DFT results

rhombohedral perovskite AlBiO3, (11-20) surface plane; HSE06, as a correction to r2SCAN+rVV10 (remark: a learned potential puts a cut that couldn't be used 0.36 J/m² lower); HSE06 ionisation potential (IP): 6.88 eV; EA (HSE06, most stable surface): 2.78 eV
Lu2MoO6 [C2/c, No. 15], (110) surface plane, atoms: as cut, against: SiC; HSE06, as a correction to r2SCAN; HSE06 ionisation potential (IP): 10.94 eV; depth of the HSE06 conduction band minimum below the vacuum level: 7.50 eV
BaFPZn [P4/nmm, No. 129], (102) surface plane; HSE06, as a correction to r2SCAN+rVV10; HSE06 ionisation potential (IP): 3.83 eV; EA (HSE06, most stable surface): 2.60 eV
ilmenite-type O3TiZn [R-3, No. 148], (0001) surface plane; HSE06, as a correction to r2SCAN+rVV10; HSE06 ionisation potential (IP): 7.40 eV; EA (HSE06, most stable surface): 2.65 eV
zinc-blende GaAs [F-43m], (110) surface; HSE06, as a correction to r2SCAN+rVV10; HSE06 ionisation potential (IP): 5.28 eV; EA (HSE06, most stable surface): 3.85 eV [experiment: ionisation energy 5.47 eV (single crystal, (110) face, cleaved surface, photoelectric yield spectra), electron affinity 4.07 eV (single crystal, (110) face, photoelectric threshold minus gap)]
CaF12Sb2 [P-1, No. 2], (001) surface plane; HSE06, as a correction to r2SCAN+rVV10; HSE06 ionisation potential (IP): 12.44 eV; EA (HSE06, most stable surface): 4.81 eV
BaCrF5 [P212121], (001) surface; HSE06, as a correction to r2SCAN+rVV10; HSE06 ionisation potential (IP): 7.16 eV; EA (HSE06, most stable surface): 1.30 eV
CaCl4Sn [C2/m, No. 12], (100) surface plane; HSE06, as a correction to r2SCAN+rVV10; HSE06 ionisation potential (IP): 7.18 eV; EA (HSE06, most stable surface): 3.43 eV
Bi2OSe2 [P4/nmm, No. 129], (001) surface plane; HSE06, as a correction to r2SCAN+rVV10; HSE06 ionisation potential (IP): 5.44 eV; EA (HSE06, most stable surface): 4.43 eV
ordered Hg0.2Cd0.8Te [I-4, No. 82], (120) surface plane; HSE06, as a correction to r2SCAN+rVV10; HSE06 ionisation potential (IP): 5.64 eV; depth of the HSE06 conduction band minimum below the vacuum level: 4.41 eV
BaO4Sn3 [P-62c, No. 190], (10-10) surface plane; HSE06, as a correction to r2SCAN+rVV10; HSE06 ionisation potential (IP): 5.07 eV; depth of the HSE06 conduction band minimum below the vacuum level: 2.55 eV
krautite MnHAsO4·H2O, (001) surface plane; HSE06, as a correction to r2SCAN+U+rVV10 (remark: about 0.4 eV less on a face of like energy; a learned potential puts a cut that couldn't be used 0.49 J/m² lower); HSE06 ionisation potential (IP): 7.45 eV; EA (HSE06, most stable surface): 3.70 eV
Al4As4CdSe [R3m, No. 160], (11-20) surface plane; HSE06, as a correction to r2SCAN+rVV10; HSE06 ionisation potential (IP): 5.78 eV; EA (HSE06, most stable surface): 3.60 eV
zinc-blende Ge0.5Si0.5 [F-43m, No. 216], (110) surface plane; HSE06, as a correction to r2SCAN+rVV10; HSE06 ionisation potential (IP): 5.12 eV; depth of the HSE06 conduction band minimum below the vacuum level: 4.04 eV
As2LaLi3 [P-3m1, No. 164], (0001) surface plane; HSE06, as a correction to r2SCAN+rVV10 (remark: about 0.5 eV more on a face of like energy); HSE06 ionisation potential (IP): 3.32 eV; EA (HSE06, most stable surface): 2.62 eV
AlSbTeZn [P3m1, No. 156], (11-20) surface plane; HSE06, as a correction to r2SCAN+rVV10; HSE06 ionisation potential (IP): 4.99 eV; EA (HSE06, most stable surface): 3.45 eV